## Zn2YGe (P4/mmm, tetragonal)
DFT (r2SCAN) results
lowest optical phonon at the zone centre (negative if imaginary): 56.77 cm⁻¹

## TlLiRbSb (R3m, rhombohedral)
PET-OMat-S (machine-learned potential) results
lowest optical phonon at the zone centre (negative if imaginary): 49.75 cm⁻¹
mean lattice thermal conductivity at 300 K: 0.554 W/(m K)
lattice thermal conductivity across the c axis at 300 K: 0.694 W/(m K)
lattice thermal conductivity along the c axis at 300 K: 0.273 W/(m K)
mean lattice thermal conductivity at 300 K with a single isotope of each element: 0.564 W/(m K)